Simulation summary

At the HSE level, In replacing Sn (In(Sn)) in rutile SnO2 (total magnetic moment 1 μB for q = 0 and 0 μB for q = -1) (remark: such energies were too low in their lab check) shows an E_em for electron capture at q = 0 (vertical, if radiative) of 1.06 eV and a vertical optical ionization energy, hole to the valence band, initial charge state 0 of 1.80 eV. At the HSE06 + transition-state theory with a kT/h prefactor level, a vacant oxygen site near the boundary between amorphous SiO2 and the (-201) face of β-phase Ga2O3 (2.9 Å into the β-Ga2O3 from interface 1, total charge +2, reaction: H in the O vacancy + H on a nearby anion → the vacancy + H2) (remark: one path at one site in one model; not checked against measurements) shows a log10(k_forward [s⁻¹]), ZPE included, at 125 °C of 6.6, a log10(k_forward [s⁻¹]), ZPE included, at 400 °C of 9.4, a zero-point-corrected log10 of the reverse reaction rate in s⁻¹ at 125 °C of 8.7 and a zero-point-corrected log10 of the reverse reaction rate in s⁻¹ at 400 °C of 10.7. According to LAK on r2SCAN geometries, an O atom (bonded to 2 Ga and 1 Zn; 2.45 Å from the defect) at interstitial H (charge -1; as a hydroxyl; nearest metals Ga at 2.3 Å, Ga at 2.3 Å, Zn at 2.8 Å, Zn at 3.0 Å and In at 3.0 Å) in amorphous In-Ga-Zn-O (In:Ga:Zn = 1:2:1) (remark: such values missed their lab check; a learned potential made the glass; metals trap two of the electrons, and in HSE06 such forms are almost never as stable as charge +1; includes a lasting rearrangement of the glass) has a ¹⁷O quadrupole coupling constant (C_Q) of 4.21 MHz. At the HSE level, the Ga–S complex (Ga(As)–S(As)) in zincblende GaAs (charge 0, spin 1/2, about C1 symmetry, nucleus: Ga with 4 Ga at 2.37 to 2.52 Å, part of the defect and with the most spin) (remark: sensitive to the k-mesh; the isotropic part lacks core polarization) shows a ⁶⁹Ga isotropic hyperfine coupling of -66.1 MHz and an axial hyperfine coupling constant b of ⁶⁹Ga (with A∥ = a + 2b) of 78.3 MHz. According to HSE06-D3(BJ)//r2SCAN+rVV10, the etch step (*Si)3SiCl + H(g) → (*Si)2SiHCl + *Si• (H• breaking the Si-Si back bond) on Si(111), with one Cl on each top Si atom (1.15 nm² cell) (remark: not checked against measurements) has an adsorption energy of the reactant in the initial state, negative when bound of -0.01 eV and an energy of reaction, separated reactants to product of -0.51 eV. At the HSE level, a silicon vacancy close to the Si(001)/Al2O3 interface (1.8 Å into the Si from interface 2, the lower (001) face of Si against Al2O3, at a site bonded to 4 Si, Fermi level at the VBM of Si, against Si) (remark: one site in one model; includes a wider rearrangement of the stack; not converged with the cell's size; not checked against measurements) shows a defect formation energy in charge state +2 of 2.10 eV. At the r2SCAN+rVV10 with HSE06 band edges level, Sn replacing Se (Sn(Se)) in rocksalt PbSe (each chemical potential set to the energy per atom of the pure element) (remark: a lower state may be missing; not checked against measurements) shows a midgap formation energy of 2.96 eV and a ground-state defect charge for E_F − E_V = E_g/2 of -2 e. According to PW6B95-D3(BJ)//ωB97X-D3(BJ), the protonolysis reaction NbBr5 + HN(CH3)2 → Nb(N(CH3)2)Br4 + HBr in the gas phase (remark: the same calculation in ωB97M-V missed its lab check on transition metals' reaction enthalpies) has a ΔH_r(T = 298 K) of -1.6 kJ mol⁻¹. According to r2SCAN+rVV10//rev-vdW-DF2, the reaction Cu(dmap)2* → Cu(CH3N(CH3)CH2C(CH3)O)(dmap)* + H* on Al-terminated θ-CuAl2(001) precovered with 21.9 Cu per nm² (1.83 nm² cell, dmap: 1-dimethylamino-2-propoxide) (remark: the same calculation in rev-vdW-DF2 missed its lab check on clean surfaces' barriers; the layer has a lower arrangement that the search missed; the barrier may be far too high, as the path may not begin at the reactant's lowest pose; the surface itself rearranges; the layer rearranges into a lower form than its reference; the layer is metastable; the clean surface was searched harder than the layer) has a ΔE_TS relative to the clean surface (gas-phase reference for both) of -0.20 eV. At the r2SCAN + Landauer transport level, Ta solute at the fcc Cu Σ7 (321)[-111] STGB (substitutional at Cu site, 1.05 solute atoms/nm²) (remark: this method missed its lab check on pure metals' clean boundaries; may not be converged) shows a solute-induced increase in specific grain boundary resistance of 0.183 fΩ m², a RA product of 0.340 fΩ m², an average reflection probability R of 28.0 % and a conductance per area from the Landauer formula of 0.8241 ×10¹⁵ S/m². According to LAK on r2SCAN geometries, a Ga atom (bonded to 5 O; 3.79 Å from the defect) at interstitial H (charge -1; as H on metal; nearest metals Ga at 1.6 Å, In at 1.9 Å, Ga at 2.9 Å, In at 3.3 Å and Ga at 3.4 Å) in amorphous In-Ga-Zn-O (In:Ga:Zn = 2:3:1) (remark: such values missed their lab check; a learned potential made the glass; usually not the lowest form at this charge; includes a lasting rearrangement of the glass) has a ⁷¹Ga NMR quadrupolar coupling parameter C_Q of -9.3 MHz. At the HISS level, an O vacancy near the Al2O3/As-terminated GaAs(001) interface (5.9 Å into amorphous Al2O3 from interface 1, the upper As-terminated GaAs(001) face against Al2O3, site bonded to 3 Al) (remark: one site in one model; shallow levels aren't counted) shows a stable charge from the valence band maximum to the conduction band minimum of GaAs of 0.00 e.